With LC-ωPBE-D3(BJ)/SMD//B3LYP-D4, we obtain for aqueous Sn-O scission with F⁻ as the etching species (Sn(OH)<sub>3</sub>-OSn(OH)<sub>3</sub> cluster for SnO<sub>2</sub>) (4 additional explicit H₂O, etchant at 1 mol L⁻¹, path starting with binding of the new group at the metal center) (remark: this method missed its lab check; the metal has fewer neighbors than in many solids, so may react far more easily than its film; the metal may hold too few waters; ωB97M-V's barriers on metals are below measured ones; forms with a further bridge, which can be much lower, were left out) an activation free energy at 25 °C (largest rise from the reactants or any earlier minimum) of 53.3 kJ mol⁻¹ and a log10 of the per-bond transition state theory rate in s⁻¹ at 25 °C in 1 M etchant of 3.5. With ωB97M-V/SMD//B3LYP-D4, we obtain for the aqueous cleavage of the Si-O bond of Si(OH)3-OH by NH2OH (by its O) (microsolvated by 3 extra waters, 1 mol/L etchant, associative route, not the most favorable path found) (remark: this method missed its lab check; a structure keeps a stray imaginary mode) an activation free energy at 25 °C (largest rise from the reactants or any earlier minimum) of 76.6 kJ mol⁻¹. With B2GP-PLYP-D3(BJ)//ωB97X-D3(BJ), we obtain for gas-phase dissociative attachment (e + Li(OH) → OH + Li⁻) (remark: not checked against measurements) a thermodynamic energy threshold E<sub>thr</sub> at 0 K of 3.89 eV. With harmonic transition-state theory on rev-vdW-DF2, we obtain for the reaction CH3CH2CH2CH2* → CH3CH2CH2CH* + H* on Al-terminated RuAl(100) (remark: this method missed its lab check on barriers) a log10(k<sub>1</sub>/s⁻¹), forward step, T = 200 °C of -5.3, a log10(k<sub>1</sub>/s⁻¹), forward step, T = 300 °C of -2.1, a log10(k<sub>1</sub>/s⁻¹), forward step, T = 400 °C of 0.2 and a log10 of the site-normalized backward rate constant in s⁻¹ at unit coverages, 300 °C of 4.2.